Simulation summary

Within DFT (r2SCAN), Ba10AsP5 [#38] is found to have a mean P–neighbor distance (7 nearest neighbors) of 3.351 Å.